DFT results

Compound & Space group & Method & Remark & Enthalpy of formation [eV/atom] & expt. \\
\hline
YGaPbSi & P4/mmm, no. 123 & DFT (LDA) & doubtful: it includes the strain energy of another functional's geometry & -0.39 & - \\
CaRh3Sn2 & P6/mmm & hybrid DFT (HSE06) & - & -0.71 & - \\
C2H4N2S2 & P2_1/c, no. 14 & r2SCAN+D3(BJ) & - & 0.00 & - \\
Mg8Pt4Pd2LiZn & P2/m, no. 10 & DFT (r2SCAN) & - & -0.72 & - \\
NbPt2Co & P4/mmm, no. 123 & hybrid DFT (HSE06) & - & -0.35 & - \\
Ni8AgAl3 & P-6m2, no. 187 & DFT-PBEsol & - & -0.26 & - \\
CsRb2MnO4 & I-42m, no. 121 & LAK & doubtful: it includes the strain energy of another functional's geometry & -1.86 & - \\
Nb3B2 & P4/mbm & RPA@r2SCAN & - & -0.70 & - \\
ordered CdS0.75Se0.25 & Pmn2_1, no. 31 & DFT (r2SCAN) & - & -0.78 & - \\
SrCaCu4O6 & P2_1/m, no. 11 & DFT (r2SCAN) & - & -1.51 & - \\
TiNi & R-3m & r2SCAN+rVV10 & - & -0.07 & TiNi (phase not stated): formation enthalpy = -67 kJ/mol (298 K) \\
As2S2Se & Pnnm, no. 58 & hybrid DFT (HSE06) & doubtful: it includes the strain energy of another functional's geometry & 0.06 & - \\
GeSn4S2Te3 & I4/mmm, no. 139 & PET-OMat-S (machine-learned potential) & - & -0.24 & - \\
Zr3TiC2Ge2 & P3m1, no. 156 & DFT-PBEsol & - & -0.88 & - \\
C2H3HgClN & P2_1/m, no. 11 & rev-vdW-DF2 & - & 0.04 & - \\
InB2N3 & P6_3/m, no. 176 & DFT (LDA) & doubtful: it includes the strain energy of another functional's geometry & -0.81 & - \\